DFT results

Si(100)-(2×1), with one F on each dimer atom, etch step (*Si)2(*SiF)SiF + H2O(g) → (*Si)2(*SiF)Si(OH) + HF(g) (H2O replacing F), 1.18 nm² cell by transition-state theory on r2SCAN+rVV10 (remark: this method missed its lab check on barriers) -> log10 of the rate of crossing the barrier in s⁻¹ (from the gas at 1 Torr, per free site, 25 °C) -6.8, log10 of the rate of crossing the barrier in s⁻¹ (from the gas at 1 Torr, per free site, 250 °C) -2.9, log10 of the rate of crossing the barrier in s⁻¹ (from the gas at 1 Torr, per free site, 600 °C) -0.7, log10 of the rate constant of crossing the barrier in s⁻¹ (from the adsorbed state, 25 °C) -6.0, log10 of the rate constant of crossing the barrier in s⁻¹ (from the adsorbed state, 250 °C) 1.7, log10 of the rate constant of crossing the barrier in s⁻¹ (from the adsorbed state, 600 °C) 5.8
α-cristobalite SiO2(101) with 4.9 single silanols per nm², etch step (*O)3Si(OH) + SF4(g) → (*O)3SiF + SF3(OH)(g) (SF4 replacing OH), 1.63 nm² cell by transition-state theory on RPBE//r2SCAN+rVV10 (remark: r2SCAN+rVV10 missed its lab check on barriers) -> log10 of the rate of crossing the barrier in s⁻¹ (from the gas at 1 Torr, per free site, 25 °C) -18.7, log10 of the rate of crossing the barrier in s⁻¹ (from the gas at 1 Torr, per free site, 250 °C) -10.6, log10 of the rate of crossing the barrier in s⁻¹ (from the gas at 1 Torr, per free site, 600 °C) -6.1